Computed values

r2SCAN-L run on Mg4NiPdAl2 in P-6m2, superlattice period 1 + 1 finished: computed band gap = 0.00 eV
r²SCAN run on Mg2Au4AlGa in P-6m2, 2 + 2 superlattice (remark: doubtful: differences from other cells or methods may come from unequal k-meshes, smearings or other settings) finished: DOS near E_F (about ±0.4 eV) = 0.205 states/eV per atom
HISS run on Sc4RuCo in I422 finished: average volume per atom = 19.2 Å3/atom
PBEsol run on CaYS2 in P4/mmm finished: DOS near E_F (about ±0.4 eV) = 0.277 states/eV per atom
PET-OMAD-S (machine-learned potential) run on Hf2Zr2C in P4/mmm, superlattice period 1 + 1 finished: Hill-averaged shear modulus G_H = 61.08 GPa, VRH Young's modulus = 158.1 GPa, maximum zone-centre phonon frequency ω_max of the modelled cell = 571.5 cm-1, isotropic Poisson ratio (VRH) = 0.294, polycrystalline longitudinal sound velocity = 4.632 km/s, transverse acoustic velocity v_T in polycrystalline form = 2.502 km/s
HSE06 run on CV2 in P-3m1 finished: computed band gap = 0.00 eV; vs measured: VC0.5 (alloy, orthorhombic, Pbcn): band gap 0 eV (a metal, no gap)
RPA@r2SCAN run on NbNi in P4/mmm finished: ΔE_f = -0.11 eV/atom; vs measured: NbNi (phase not stated): formation enthalpy -0.234 eV/atom
PET-OMat-S (machine-learned potential) run on NbRu2Ti in P4/mmm finished: bulk modulus K = 215 GPa